Simulation summary

bare a-InGaZnO4, surface Zn atom (bonded to 3 O, and to C of the adsorbate; 0.9 Å below the adsorbate-free surface's top heavy atom) beside intact adsorbed GaEt3, coverage = 0.86/nm2; HSE06 ΔSCF on r2SCAN+rVV10 geometries (remark: its lab check passed, but had no case like this; one small patch, and a learned potential made the glass; partly dissociated, with a bond stretched by over 18%; its calibration, in a metal, may not carry over; at best metastable, as a reacted form is lower); Zn 2p3/2 binding energy (referenced to the vacuum level of the adsorbate-free surface, calibrated to one measured line) 1027.75 eV
fluorinated wurtzite ZnO(10-10), with 11.9 F per nm², surface Zn atom (bonded to 3 F and O, and to Cl of the adsorbate; 1.4 Å below the adsorbate-free surface's top heavy atom; Zn-F 1.93 to 2.13 Å, Zn-O 2.05 Å, Zn-adsorbate Cl 2.30 Å) beside reacted HfCl4 (split into Cl3Hf (on F, O and Zn) and Cl (on Zn)), coverage 0.75 per nm²; r2SCAN ΔSCF on r2SCAN+rVV10 geometries (remark: its lab check passed, but had no case like this; the surface is metastable, as it has a lower form; its calibration, in a metal, may not carry over; other products may be lower); Zn 2p3/2 binding energy (referenced to the vacuum level of the adsorbate-free surface, calibrated to one measured line) 1028.98 eV